* Ba$_{3}$SrRhO$_{6}$ (R$\bar{3}$c), T = 300 K: r2SCAN lattice thermal conductivity 3.7 W/(m K), isotopically pure lattice thermal conductivity 3.7 W/(m K), lattice thermal conductivity in 100 nm grains 2.8 W/(m K), lattice thermal diffusivity 1.7 mm²/s, isochoric heat capacity 2.17 MJ/(m³ K), heat capacity weighted anharmonic linewidth percent of frequency 2.6
* Sr$_{2}$SiTe$_{2}$S$_{2}$ (P2$_{1}$/m), T = 300 K: r2SCAN+rVV10 lattice thermal conductivity (a) 1.1 W/(m K), lattice thermal conductivity (b) 1.1 W/(m K), lattice thermal conductivity (c) 1.1 W/(m K)
* BaPt2S3 (P41212), at 300 K: r2SCAN lattice thermal conductivity (a) 1.6 W/(m K), lattice thermal conductivity (b) 1.6 W/(m K), lattice thermal conductivity (c) 1.2 W/(m K)
* CaCuVTe$_{3}$ (P2$_{1}$/m), T = 300 K: r2SCAN+rVV10 lattice thermal conductivity 1.1 W/(m K), isotopically pure lattice thermal conductivity 1.2 W/(m K), lattice thermal conductivity in 100 nm grains 0.93 W/(m K), lattice thermal diffusivity 0.72 mm²/s, isochoric heat capacity 1.59 MJ/(m³ K), heat capacity weighted anharmonic linewidth percent of frequency 4.1